Computed values

1. (10-10)-oriented indium surface (P63/m, no. 176), 10.1 Å thin film: BLYP calculated band gap 0.00 eV [measured: bulk In (I4/mmm): band gap = 0 eV (a metal, no gap)]
2. (010)-oriented SrAu2SiSe4 surface (I222, no. 23), 19.3 Å thin film: r²SCAN ionisation energy 5.38 eV
3. InAl4P4As (R3m, no. 160), neutral In antisite on the Al site (site 2 of 4), 40-atom cell, μi = μi(pure element): r²SCAN+D3(BJ)-ATM energy of formation 0.75 eV
4. LuBi3O6 (R-3, no. 148), S-for-O substitution (4-fold site), 1/24 substitution: r²SCAN lattice parameter a 10.37 Å, c-axis length 11.17 Å, ⟨dNN⟩ (dopant site, 4-fold coordination) 2.782 Å, relative change in volume per atom 3.768 %
5. (11-20)-oriented InCrO2 surface (R-3m, no. 166), 6.0 Å thin film: HSE06 ionisation energy 4.11 eV
6. Ta3C2 (R-3m, no. 166): r²SCAN-L average DOS within approximately ±0.4 eV of the Fermi level 0.332 states/eV per atom
7. LiCrBr4 (P2/m), sheet, 2 layers: HISS calculated band gap 2.91 eV
8. Mg3Ga2GeO8 (Cm, no. 8), neutral Mg antisite on the Ga site (site 2 of 2), supercell of 28 atoms: HISS calculated largest energy gap near the Fermi level 3.196 eV, calculated E_LUMO − E_HOMO 3.196 eV, net magnetic moment of the simulation cell (spin only) 1 μ_B, maximum local spin moment 0.576 μ_B
9. K2SBr5Cl (I4mm, no. 107): r²SCAN electron effective mass 0.37 m_0
10. AuInSTe (Cm, no. 8): PBEsol lattice parameter a 7.583 Å, b-axis lattice constant 4.373 Å, c-axis length 7.337 Å, ρ_calc 6.855 g/cm³, average nearest-neighbor distance ⟨dNN⟩ 2.607 Å, average distance d_avg from Te to the 4 nearest atoms 2.669 Å
11. Zr2Ni2InSb (I-42d, no. 122): r²SCAN formation energy from the elements -0.72 eV per atom
12. Ba3Sr2CaO6 (C2, no. 5): HSE06 volume per atom 18.6 Å^3/atom